Computed values

4H-carborundum, O–Al complex (O_C–Al_Si), 4H host, complex of charge -1 spanning the Si site (4 C atoms 1.88–1.89 Å away) and the C site (4 Si atoms 1.88–1.90 Å away)
functional: r²SCAN
remark: such values missed their lab check
initial-state C 1s binding-energy shift from the perfect crystal (one atom 2.2 Å from the defect's centre): -1.09 eV
initial-state C 1s binding-energy shift from the perfect crystal (mean over 2 atoms 2.6 Å from the defect's centre): -0.93 eV
initial-state C 1s binding-energy shift from the perfect crystal (one atom 2.8 Å from the defect's centre): -0.30 eV
initial-state C 1s binding-energy shift from the perfect crystal (one atom 3.0 Å from the defect's centre): -0.42 eV
initial-state C 1s binding-energy shift from the perfect crystal (one atom 3.5 Å from the defect's centre): -0.33 eV
initial-state C 1s binding-energy shift from the perfect crystal (one atom 3.6 Å from the defect's centre): -0.54 eV